Within DFT-r2SCAN, Sc2P (Pnma) is found to have a Vzz(P) of 2.51 ×10²¹ V/m² and an EFG asymmetry parameter η at the P site of 0.43.
Within DFT-HSE06, C10H10AuCl5N2 (Ibam, No. 72) is found to have a calculated energy band gap of 2.73 eV.
CaLa2Ga6 (P6/mmm) was studied in DFT-r2SCAN, where its bulk modulus K equals 66 GPa.
Au1 Ca1 Ga1 Y1 (P4mm, No. 99) was studied in DFT-r2SCAN, where its yttrium 4d occupation number per atom equals 2.2, its band center ε_4d − EF of occupied Y states equals -2.52 eV, its gold 5d occupation number per atom equals 9.7, its band center ε_5d − EF of occupied Au states equals -4.85 eV, its gallium 4s occupation number per atom equals 1.4 and its band center ε_4s − EF of occupied Ga states equals -6.06 eV.